Crystal; Symmetry; Method; Result
CuMoTe2S6; P1, No. 1; r2SCAN+rVV10; "crystallographic density Dx 4.17 g/cm^3; formation energy with respect to competing phases 50 meV atom⁻¹; total DOS at the Fermi energy 0.14 per eV per atom"
Ta7C; C2/m, No. 12; DFT-r2SCAN; "crystallographic density Dx 16.08 g/cm^3; formation energy with respect to competing phases 50 meV atom⁻¹; crystal binding energy relative to isolated atoms 8.13 eV atom⁻¹; total DOS at the Fermi energy 0.89 per eV per atom"